HSE06 run on tausonite (strontium titanium trioxide), Co interstitial (Coᵢ), with the pure elements as reservoirs (remark: a lower state may be missing; an unsure finite-size correction; a hybrid suits this metal reservoir poorly; not checked against measurements) finished: formation energy E_f of the defect with charge +5 for a Fermi level at the top of the valence band = -5.01 eV
r2SCAN+rVV10 with HSE06 band edges run on monoclinic diarsenic triselenide in P2₁/c, Br-for-Se substitution (Br_Se), on the 4e site with 2 As neighbours at a mean 2.43 Å, in the growth that favours it most, with chemical potentials relative to the elements of -1.08 eV for Br and -0.23 eV for Se (remark: not checked against measurements) finished: formation energy E_f of the defect with charge +1 for a Fermi level at the top of the valence band = 0.34 eV, formation energy E_f of the defect with charge 0 for a Fermi level at the top of the valence band = 1.34 eV, formation energy E_f of the defect with charge -1 for a Fermi level at the top of the valence band = 2.65 eV, formation energy for EF in the middle of the band gap = 1.34 eV
r2SCAN with HSE06 band edges run on alpha-aluminum(III) oxide in R3̄c, Ru-for-Al substitution (Ru_Al), in the growth that favours it most, with chemical potentials relative to the elements of 0 eV for Ru and -5.57 eV for Al (remark: not checked against measurements) finished: formation energy E_f of the defect with charge +2 for a Fermi level at the top of the valence band = -3.31 eV, formation energy E_f of the defect with charge +1 for a Fermi level at the top of the valence band = -1.48 eV, formation energy E_f of the defect with charge 0 for a Fermi level at the top of the valence band = 1.51 eV, formation energy E_f of the defect with charge -1 for a Fermi level at the top of the valence band = 6.05 eV, formation energy E_f of the defect with charge -2 for a Fermi level at the top of the valence band = 14.04 eV, formation energy E_f of the defect with charge -3 for a Fermi level at the top of the valence band = 22.06 eV
r2SCAN+rVV10 with HSE06 band edges run on rhombohedral diantimony tritelluride, Na-for-Sb substitution (Na_Sb), in the growth that favours it most, with chemical potentials relative to the elements of -1.77 eV for Na and -0.28 eV for Sb (remark: an unsure finite-size correction; not checked against measurements) finished: formation energy E_f of the defect with charge -2 for a Fermi level at the top of the valence band = 0.20 eV, formation energy for EF in the middle of the band gap = -0.23 eV
r2SCAN with HSE06 band edges run on zinc-blende Ge₀.₅Si₀.₅, In-for-Ge substitution (In_Ge), in the growth that favours it most, with chemical potentials relative to the elements of 0 eV for In and 0 eV for Ge (remark: not checked against measurements) finished: formation energy E_f of the defect with charge 0 for a Fermi level at the top of the valence band = 1.49 eV, formation energy E_f of the defect with charge -1 for a Fermi level at the top of the valence band = 1.62 eV, formation energy for EF in the middle of the band gap = 1.08 eV
r2SCAN with HSE06 band edges run on cubic Y2O3 in Ia-3, Ce on Y's site, on the 8a site with 6 O neighbours at a mean 2.28 Å, in the growth that favours it most, with chemical potentials relative to the elements of 0 eV for Ce and -0.51 eV for Y (remark: not checked against measurements) finished: formation energy E_f of the defect with charge +1 for a Fermi level at the top of the valence band = -3.29 eV, formation energy E_f of the defect with charge 0 for a Fermi level at the top of the valence band = 0.14 eV, formation energy E_f of the defect with charge -1 for a Fermi level at the top of the valence band = 5.48 eV, formation energy for EF in the middle of the band gap = -0.46 eV
r2SCAN with HSE06 band edges run on fluorite ceric oxide, Zn-for-Ce substitution (Zn_Ce), in the growth that favours it most, with chemical potentials relative to the elements of -2.18 eV for Zn and -8.97 eV for Ce (remark: not checked against measurements) finished: formation energy E_f of the defect with charge -2 for a Fermi level at the top of the valence band = 7.01 eV, formation energy for EF in the middle of the band gap = 3.38 eV
r2SCAN with HSE06 band edges run on beta-Ga2O3 in C2/m, N on O's site, on the 4i site with 3 Ga neighbours at a mean 1.87 Å, in the growth that favours it most, with chemical potentials relative to the elements of -1.03 eV for N and -3.3 eV for O (remark: not checked against measurements) finished: formation energy E_f of the defect with charge +1 for a Fermi level at the top of the valence band = 0.69 eV, formation energy E_f of the defect with charge 0 for a Fermi level at the top of the valence band = 2.08 eV, formation energy E_f of the defect with charge -1 for a Fermi level at the top of the valence band = 5.12 eV, formation energy for EF in the middle of the band gap = 2.08 eV
r2SCAN with HSE06 band edges run on alpha-aluminium trifluoride in R3̄c, N interstitial (Nᵢ), in the growth that favours it most, with chemical potentials relative to the elements of -1.03 eV for N (remark: a lower state may be missing; the guest may have taken a host atom's site; an unsure finite-size correction; not checked against measurements) finished: formation energy E_f of the defect with charge +3 for a Fermi level at the top of the valence band = 0.07 eV, formation energy E_f of the defect with charge -3 for a Fermi level at the top of the valence band = 31.00 eV
r2SCAN with HSE06 band edges run on anatase titanium(IV) oxide in I4₁/amd, F-for-O substitution (F_O), in the growth that favours it most, with chemical potentials relative to the elements of -4.34 eV for F and -3.99 eV for O (remark: not checked against measurements) finished: formation energy E_f of the defect with charge +1 for a Fermi level at the top of the valence band = -3.54 eV, formation energy for EF in the middle of the band gap = -1.72 eV
r2SCAN with HSE06 band edges run on ZnInGaO4 in R3m, Y on Zn's site, in the growth that favours it most, with chemical potentials relative to the elements of -5.2 eV for Y and -0.21 eV for Zn (remark: not checked against measurements) finished: formation energy E_f of the defect with charge +1 for a Fermi level at the top of the valence band = -2.02 eV, formation energy for EF in the middle of the band gap = -0.50 eV
r2SCAN+rVV10 with HSE06 band edges run on 2H-MoTe2 in P63/mmc, O on Te's site, in the growth that favours it most, with chemical potentials relative to the elements of -3.14 eV for O and -0.35 eV for Te (remark: not checked against measurements) finished: formation energy E_f of the defect with charge 0 for a Fermi level at the top of the valence band = 1.17 eV, formation energy for EF in the middle of the band gap = 1.17 eV